Simulation summary

Hg2ReO5 (P-1) by r2SCAN+rVV10 → volume 17 Å³/atom
Ni12Ga3Sn (P4/mmm, no. 123) by r²SCAN → volume 11 Å³/atom